Relaxed structures from a DFT study of Ce on Al's site in InAlP2 (P-4m2)

They can include metastable forms and reference structures, such as a clean host or a free molecule. Learned potentials proposed many of the starting structures, and made any amorphous part.

A periodic cell (Al23CeIn24P48, charge +1), relaxed in r2SCAN with forces of up to 0.26 eV/Å left:
96
Lattice="0 8.0328 11.3876 8.0328 -12.0491 0 8.0328 12.0491 0" pbc="T T T"
In 8.033 -3.997 0
In 8.037 0.013 0.01
In 12.032 0.012 0.007
P 7.735 -10.03 1.354
P 4.212 2.03 1.437
P 8.062 2.023 1.543
P 11.965 2.024 1.538
P 8.031 6.024 1.548
P 12.049 6.025 1.548
P 8.037 -6.001 1.56
P 4.009 -2.022 1.564
P 8.029 -1.992 1.553
P 12.046 -1.993 1.55
P 4.015 6.054 1.562
P 8.033 10.032 1.559
Al 6.019 -6.013 2.847
Al 10.036 -1.94 2.846
Al 6.096 2.021 2.848
Al 13.933 2.017 2.827
Al 10.038 5.982 2.84
Al 6.016 10.046 2.847
Al 10.043 -5.862 2.858
Al 6.024 -2.005 2.853
Ce 1.915 2.037 2.934
Al 10.015 2.02 2.863
Al 6.028 6.041 2.851
Al 10.036 9.908 2.86
P 6.027 -4.011 4.148
P 6.03 0.008 4.143
P 14.051 0.013 4.135
P 6.034 4.031 4.146
P 14.057 4.02 4.134
P 6.025 8.045 4.148
P 10.041 -3.899 4.166
P 10.036 0.032 4.161
P 10.038 4.007 4.152
P 10.039 7.943 4.161
P 2.02 4.366 4.334
P 10.038 11.743 4.326
In 8.03 -3.991 5.706
In 8.031 0.009 5.709
In 12.047 0.01 5.703
In 8.039 4.026 5.703
In 12.046 4.019 5.69
In 8.028 8.024 5.702
In 12.053 8.024 5.698
In 4.022 8.062 5.705
In 4.074 -0.041 5.756
In 4.083 4.094 5.762
In 16.011 4.094 5.755
In 7.968 12.001 5.762
P 4.004 2.027 7.222
P 8.029 2.02 7.249
P 12.046 2.019 7.243
P 12.034 6.017 7.241
P 8.037 14.077 7.221
P 8.009 -5.971 7.294
P 8.031 -1.993 7.264
P 8.03 6.024 7.253
P 4.035 6.085 7.296
P 8.008 10.003 7.288
P 12.056 10.007 7.28
P 4.01 10.059 7.261
Al 6.009 2.035 8.522
Al 10.037 2.025 8.542
Al 10.034 6.028 8.544
Al 14.019 6.029 8.547
Al 6.025 14.078 8.523
Al 10.036 14.072 8.531
Al 6.028 -2.01 8.556
Al 10.035 -1.994 8.555
Al 2.006 6.037 8.561
Al 6.042 6.041 8.565
Al 6.002 10.039 8.567
Al 10.033 10.043 8.556
P 5.984 0.03 9.797
P 10.04 0.018 9.843
P 2.006 4.021 9.836
P 6.025 4.024 9.838
P 10.042 4.026 9.842
P 14.058 4.021 9.832
P 10.035 8.034 9.838
P 14.013 8.024 9.823
P 6.047 12.077 9.809
P 10.035 12.066 9.823
P 2.006 8.047 9.853
P 6.038 8.034 9.851
In 7.987 0.082 11.324
In 16.021 7.971 11.335
In 4.018 4.014 11.384
In 12.052 4.035 11.385
In 4.033 7.994 11.374
In 4.047 12.117 11.351
In 8.033 12.06 11.381
In 12.038 12.063 11.379
In 8.029 16.062 11.385

A periodic cell (Al11CeIn12P24, charge +1), relaxed in r2SCAN with forces of up to 0.13 eV/Å left:
48
Lattice="-4.0164 -8.0328 -5.6938 4.0164 -8.0328 5.6938 -8.0328 4.0164 5.6938" pbc="T T T"
Al -6.047 -6.069 -2.877
P -5.998 -8.049 -1.554
P -5.95 -4.062 -1.61
P -1.992 -12.167 -1.546
P -1.953 -3.946 -1.501
P -2.014 -8.434 -1.282
In -7.954 -4.063 -0.109
In -8.013 -8.026 -0.009
In -3.987 -4.023 0.002
In -4.096 -8.082 0.107
P -7.639 -1.96 1.29
P -0.093 -14.097 1.48
P 0.042 -6.036 1.529
P -3.879 -2.013 1.532
P -4.026 -10.102 1.602
P 0.048 -10.116 1.583
P -8.018 -5.999 1.551
P -3.991 -6.02 1.555
P 0.076 -2.019 1.568
Al -1.983 -10.06 2.836
Al -6.005 -6.013 2.835
Al -1.959 -6.014 2.814
Ce -9.781 -2.301 2.833
Al -5.841 -1.992 2.818
Al -6.029 -10.061 2.859
Al -10.002 -6.191 2.866
Al -1.92 -2.027 2.854
P -6.013 -12.067 4.135
P 2.034 -8.068 4.113
P -6.011 -8.031 4.115
P -1.932 -8.02 4.066
P -6.014 -3.997 4.112
P -1.974 -4.029 4.129
P -5.987 0.002 4.113
In -3.946 -7.926 5.571
In -8.009 -8.051 5.669
In 0.037 -8.047 5.67
In -3.986 -3.993 5.674
In 0.019 -4.045 5.7
In -7.957 0.004 5.707
In -8.028 3.958 5.661
In -7.937 -4.091 5.783
P -0.011 -6.056 7.231
P -3.998 -6.011 7.214
P -3.999 -2.002 7.232
Al -5.978 -6.039 8.536
Al -1.998 -6.031 8.514
Al -5.992 -2.069 8.527

A periodic cell (Al23CeIn24P48, charge +1), relaxed in r2SCAN with forces of up to 0.18 eV/Å left:
96
Lattice="0 8.0328 11.3876 8.0328 -12.0491 0 8.0328 12.0491 0" pbc="T T T"
In 8.065 -0.014 0.001
In 12.055 -0.007 0.004
P 7.871 -10.044 1.444
P 4.289 2.007 1.363
P 8.041 -2.013 1.546
P 12.059 -2.012 1.545
P 8.105 2 1.526
P 12.029 2.002 1.543
P 8.041 6.003 1.547
P 12.059 6.004 1.543
P 8.042 -6.019 1.551
P 4.017 -2.039 1.562
P 4.022 6.024 1.551
P 8.04 10.007 1.558
Al 6.027 -6.029 2.842
Al 10.046 -5.883 2.841
Al 6.038 -2.025 2.845
Al 10.049 -1.963 2.838
Al 6.142 1.999 2.824
Al 10.06 1.997 2.848
Al 13.995 2.002 2.842
Al 6.035 6.015 2.842
Al 10.05 5.956 2.836
Al 6.024 10.024 2.85
Ce 2.106 1.978 2.948
Al 10.042 9.879 2.855
P 6.037 -4.028 4.143
P 6.037 -0.006 4.13
P 10.047 0.013 4.15
P 14.059 -0.009 4.139
P 6.042 4 4.132
P 10.051 3.979 4.144
P 14.055 4.011 4.139
P 6.035 8.018 4.141
P 10.054 -3.926 4.156
P 10.056 7.917 4.158
P 2.01 4.322 4.308
P 10.036 11.715 4.332
In 8.042 -4.013 5.694
In 8.045 -0.008 5.701
In 12.051 -0.01 5.702
In 8.053 3.997 5.693
In 12.047 4 5.699
In 16.006 4.071 5.747
In 4.032 8.04 5.695
In 8.039 8.001 5.692
In 12.066 8 5.696
In 4.088 -0.065 5.759
In 4.086 4.07 5.753
In 7.965 11.987 5.768
P 8.043 -2.015 7.249
P 4.013 2.005 7.218
P 8.039 1.997 7.245
P 12.059 1.996 7.247
P 8.051 5.997 7.237
P 12.054 5.999 7.245
P 8.057 14.062 7.215
P 8.02 -5.989 7.286
P 4.045 6.062 7.286
P 4.03 10.036 7.255
P 8.027 9.977 7.28
P 12.077 9.984 7.278
Al 10.051 -2.017 8.537
Al 6.025 2.01 8.523
Al 10.047 2.001 8.539
Al 2.013 6.018 8.55
Al 6.063 6.01 8.544
Al 10.05 6.006 8.538
Al 6.046 14.062 8.514
Al 10.049 14.051 8.534
Al 6.051 -2.031 8.558
Al 14.04 6.013 8.554
Al 6.023 10.014 8.557
Al 10.051 10.022 8.551
P 6.011 0.003 9.804
P 10.048 -0.011 9.834
P 2.016 4.005 9.831
P 6.032 4.005 9.83
P 10.052 4.004 9.834
P 14.069 4.001 9.83
P 2.015 8.03 9.842
P 6.068 8.002 9.834
P 10.06 8.012 9.831
P 14.052 8.011 9.837
P 10.057 12.042 9.82
P 6.076 12.057 9.793
In 8.013 0.045 11.343
In 4.055 7.949 11.335
In 4.066 12.117 11.31
In 4.026 3.991 11.379
In 8.042 4.017 11.377
In 12.06 4.017 11.379
In 8.054 12.044 11.375
In 12.058 12.037 11.38
In 8.039 16.037 11.38
In 8.023 20.02 11.362

A periodic cell (Al11CeIn12P24, charge +1), relaxed in HSE06 with forces of up to 0.15 eV/Å left:
48
Lattice="-4.0164 -8.0328 -5.6938 4.0164 -8.0328 5.6938 -8.0328 4.0164 5.6938" pbc="T T T"
Al -6.139 -6.045 -2.867
P -2.05 -12.119 -1.576
P -6.021 -8.037 -1.559
P -6.001 -4.038 -1.589
P -1.999 -3.898 -1.478
P -2.012 -8.359 -1.339
In -7.999 -4.053 -0.062
In -8.024 -8.024 0
In -4.045 -4.003 0.026
In -4.095 -8.08 0.083
P -0.242 -14.056 1.394
P -7.763 -1.978 1.391
P -8.023 -6.012 1.546
P -4.012 -6.022 1.543
P 0.004 -6.027 1.524
P -3.943 -1.995 1.542
P 0.027 -1.991 1.547
P -4.052 -10.09 1.585
P -0.005 -10.093 1.562
Al -2.024 -10.047 2.836
Al -10.031 -6.144 2.827
Al -6.017 -6.017 2.842
Al -1.993 -6.015 2.822
Ce -10.027 -2.17 2.811
Al -1.964 -2.016 2.849
Al -6.053 -10.056 2.864
Al -5.9 -1.996 2.855
P -6.027 -8.029 4.13
P -1.985 -8.023 4.092
P 1.968 -8.036 4.109
P -6.016 -4.009 4.133
P -2.004 -4.021 4.128
P -6.014 0.006 4.145
P -6.035 -12.056 4.153
In -8.069 -7.99 5.611
In -3.983 -7.954 5.617
In -0.014 -8.034 5.683
In -4.002 -4.002 5.683
In -0.018 -4.029 5.692
In -7.987 0.017 5.719
In -7.957 -4.06 5.755
P -4.04 -6.01 7.228
P -0.083 -6.035 7.227
P -4.017 -2.003 7.23
Al -6.035 -6.001 8.521
Al -2.052 -6.028 8.54
Al -6.025 -2.041 8.509
In -4.064 -4.071 11.314

A periodic cell (Al11CeIn12P24, net moment 1 μB), relaxed in HSE06:
48
Lattice="-4.0164 -8.0328 -5.6938 4.0164 -8.0328 5.6938 -8.0328 4.0164 5.6938" pbc="T T T"
Al -6.142 -6.044 -2.892
Ce -2.009 -6.049 -2.838
P -2.056 -12.096 -1.59
P -5.988 -4.051 -1.595
P -6.014 -8.019 -1.542
P -1.997 -8.341 -1.323
P -1.999 -3.739 -1.35
In -0.056 -12.02 -0.074
In -7.981 -4.05 -0.056
In -8.022 -8.022 0.003
In -4.06 -8.075 0.076
In -4.061 -3.963 0.061
P -0.307 -14.063 1.352
P -7.715 -1.998 1.366
P -4.011 -6.015 1.547
P 0.007 -6.02 1.515
P -4.054 -10.079 1.597
P 0.004 -10.101 1.571
P -8.017 -6.013 1.551
P -3.936 -1.962 1.584
P 0.054 -1.951 1.584
Al -2.017 -10.05 2.843
Al -1.985 -6.003 2.819
Al -6.053 -10.058 2.875
Al 1.986 -9.987 2.857
Al -10.012 -6.091 2.865
Al -6.012 -6.019 2.854
Al -5.914 -1.981 2.857
Al -1.947 -1.997 2.865
P -6.025 -8.033 4.149
P -1.982 -8.01 4.086
P 1.955 -7.998 4.097
P -6.014 -4.003 4.141
P -1.997 -4.013 4.137
P -6.041 -12.055 4.174
P -6.028 0.016 4.163
In 3.945 -8.074 5.627
In -3.967 -7.986 5.632
In -0.015 -8.026 5.688
In -4.002 -4.012 5.687
In -0.006 -4.02 5.7
In -7.967 -4.069 5.757
In -7.983 0.06 5.762
P -4.058 -6.02 7.232
P -0.115 -6.025 7.236
P -4.015 -2.006 7.231
Al -6.029 -2.012 8.509
Al -2.075 -6.019 8.551

A periodic cell (Al11CeIn12P24, charge -1, net moment 2 μB), relaxed in HSE06:
48
Lattice="-4.0164 -8.0328 -5.6938 4.0164 -8.0328 5.6938 -8.0328 4.0164 5.6938" pbc="T T T"
Al -6.137 -6.041 -2.895
Ce -2.007 -6.054 -2.844
P -2.053 -12.095 -1.592
P -5.998 -4.049 -1.603
P -6.022 -8.015 -1.548
P -1.99 -8.34 -1.31
P -1.999 -3.742 -1.337
In -0.053 -12.011 -0.073
In -7.986 -4.06 -0.056
In -8.022 -8.024 0.005
In -4.07 -8.073 0.074
In -4.079 -3.965 0.059
P -0.304 -14.066 1.34
P -7.716 -1.998 1.352
P -4.014 -6.016 1.544
P 0.003 -6.018 1.523
P -4.054 -10.08 1.593
P 0.007 -10.098 1.579
P -8.017 -6.018 1.558
P -3.946 -1.963 1.584
P 0.044 -1.952 1.592
Al -2.022 -10.049 2.84
Al -1.993 -6.006 2.818
Al -6.047 -10.052 2.877
Al 1.989 -9.991 2.862
Al -10.015 -6.086 2.866
Al -6.007 -6.021 2.856
Al -5.921 -1.986 2.858
Al -1.959 -1.998 2.871
P -1.984 -8.011 4.079
P 1.952 -7.997 4.098
P -6.006 -4.005 4.14
P -1.999 -4.017 4.135
P -6.041 -12.052 4.167
P -6.024 -8.03 4.15
P -6.025 0.012 4.157
In 3.947 -8.084 5.623
In -3.964 -7.974 5.631
In -0.024 -8.027 5.687
In -3.997 -4.011 5.69
In -0.005 -4.018 5.697
In -7.952 -4.065 5.762
In -7.974 0.058 5.765
P -4.05 -6.017 7.24
P -0.107 -6.024 7.234
P -4.006 -2.004 7.234
Al -6.026 -2.012 8.502
Al -2.066 -6.019 8.556

A periodic cell (Al11CeIn12P24, charge +1), relaxed in DD-RSH-CAM with forces of up to 0.14 eV/Å left:
48
Lattice="-4.0164 -8.0328 -5.6938 4.0164 -8.0328 5.6938 -8.0328 4.0164 5.6938" pbc="T T T"
Al -6.127 -6.051 -2.869
Ce -1.997 -6.063 -2.829
P -2.042 -12.108 -1.583
P -6.021 -8.042 -1.566
P -6.003 -4.045 -1.595
P -2.005 -8.297 -1.395
P -2.007 -3.825 -1.43
In -8.01 -4.071 -0.061
In -4.08 -8.079 0.065
In -4.074 -3.997 0.051
P -0.21 -14.074 1.413
P -7.801 -2.003 1.41
P -8.021 -6.032 1.543
P -4.011 -6.032 1.548
P 0 -6.043 1.529
P -4.041 -10.088 1.575
P -0.006 -10.098 1.563
P -3.957 -1.987 1.561
P 0.028 -1.994 1.566
Al -6.048 -10.062 2.845
Al -2.023 -10.055 2.836
Al -10.022 -6.124 2.828
Al -6.018 -6.03 2.837
Al -1.996 -6.026 2.825
Al -5.922 -2.002 2.857
Al -1.97 -2.022 2.852
P -6.035 -12.06 4.133
P -6.025 -8.044 4.117
P -1.989 -8.035 4.09
P 1.974 -8.015 4.105
P -6.014 -4.02 4.121
P -2.003 -4.029 4.119
P -6.025 0.002 4.134
In -8.059 -8.007 5.616
In -3.989 -7.976 5.622
In -0.013 -8.036 5.679
In -7.961 -4.069 5.741
In -4.003 -4.018 5.676
In -0.014 -4.033 5.685
In -7.974 0.014 5.742
In -4.009 -0.007 5.682
P -4.041 -6.024 7.232
P -0.074 -6.037 7.229
P -4.018 -2.016 7.225
Al -6.037 -5.969 8.517
Al -2.047 -6.031 8.533
Al -6.023 -2.028 8.505
In -4.052 -4.083 11.318

A periodic cell (Al11CeIn12P24, net moment 1 μB), relaxed in DD-RSH-CAM:
48
Lattice="-4.0164 -8.0328 -5.6938 4.0164 -8.0328 5.6938 -8.0328 4.0164 5.6938" pbc="T T T"
Al -6.146 -6.044 -2.892
Ce -2.009 -6.051 -2.834
P -2.055 -12.1 -1.594
P -5.989 -4.052 -1.601
P -6.015 -8.018 -1.548
P -1.994 -3.728 -1.353
P -2.003 -8.354 -1.323
In -0.054 -12.022 -0.073
In -7.982 -4.047 -0.055
In -8.022 -8.022 0.003
In -4.066 -8.077 0.081
In -4.062 -3.962 0.059
P -0.311 -14.069 1.356
P -7.71 -1.991 1.37
P 0.006 -6.02 1.518
P -4.055 -10.082 1.605
P 0.002 -10.103 1.576
P -8.017 -6.012 1.556
P -4.011 -6.014 1.552
P -3.933 -1.962 1.59
P 0.055 -1.948 1.592
Al -2.018 -10.051 2.844
Al -1.985 -6.002 2.818
Al -6.054 -10.058 2.876
Al 1.984 -9.982 2.855
Al -10.011 -6.098 2.865
Al -6.012 -6.018 2.854
Al -5.91 -1.98 2.857
Al -1.945 -1.997 2.867
P -6.025 -8.033 4.142
P -1.979 -8.009 4.077
P 1.953 -7.995 4.09
P -6.013 -4.002 4.135
P -1.996 -4.013 4.132
P -6.041 -12.056 4.168
P -6.026 0.017 4.157
In 3.944 -8.078 5.623
In -3.965 -7.981 5.628
In -0.015 -8.026 5.688
In -4.002 -4.013 5.686
In -0.006 -4.02 5.7
In -7.967 -4.071 5.756
In -7.978 0.063 5.765
P -4.059 -6.02 7.237
P -0.119 -6.025 7.241
P -4.014 -2.006 7.235
Al -6.029 -2.013 8.506
Al -2.077 -6.019 8.552

A periodic cell (Al11CeIn12P24, charge -1, net moment 2 μB), relaxed in DD-RSH-CAM:
48
Lattice="-4.0164 -8.0328 -5.6938 4.0164 -8.0328 5.6938 -8.0328 4.0164 5.6938" pbc="T T T"
Al -6.142 -6.041 -2.895
Ce -2.008 -6.056 -2.836
P -2.053 -12.101 -1.596
P -6.022 -8.014 -1.554
P -5.997 -4.049 -1.611
P -1.995 -8.355 -1.309
P -1.993 -3.73 -1.339
In -0.053 -12.013 -0.073
In -7.983 -4.058 -0.057
In -8.022 -8.023 0.004
In -4.076 -8.077 0.079
In -4.081 -3.962 0.058
P -0.307 -14.072 1.346
P -7.712 -1.992 1.356
P -4.015 -6.015 1.546
P 0.002 -6.018 1.525
P -4.057 -10.082 1.601
P 0.005 -10.102 1.585
P -8.016 -6.015 1.563
P -3.942 -1.963 1.589
P 0.043 -1.948 1.6
Al -2.023 -10.049 2.84
Al -1.994 -6.005 2.816
Al -6.048 -10.051 2.88
Al 1.989 -9.983 2.86
Al -10.015 -6.095 2.865
Al -6.006 -6.02 2.856
Al -5.917 -1.986 2.859
Al -1.958 -1.999 2.875
P -6.024 -8.029 4.146
P -1.981 -8.01 4.069
P 1.949 -7.992 4.092
P -6.006 -4.005 4.133
P -1.999 -4.019 4.13
P -6.039 -12.052 4.163
P -6.024 0.012 4.151
In 3.945 -8.086 5.618
In -3.959 -7.97 5.626
In -0.025 -8.026 5.687
In -3.997 -4.011 5.689
In -0.005 -4.018 5.698
In -7.951 -4.07 5.763
In -7.969 0.063 5.769
P -4.05 -6.018 7.245
P -0.111 -6.024 7.238
P -4.003 -2.004 7.237
Al -6.026 -2.012 8.497
Al -2.067 -6.019 8.558
